r2SCAN + SOC run on La2SiO5 (space group C2/c, no. 15), electron carriers finished: S (900 K, doping 1e+18 cm⁻³) = -606 μV K⁻¹, S (900 K, doping 1e+19 cm⁻³) = -408 μV K⁻¹, S (900 K, doping 1e+20 cm⁻³) = -214 μV K⁻¹, S (900 K, doping 1e+21 cm⁻³) = -33 μV K⁻¹